DFT results

With r2SCAN+D3(BJ), we obtain for a freestanding sheet of rhombohedral SbI$_3$ (1-layer-thick film) an ionization potential of 6.31 eV.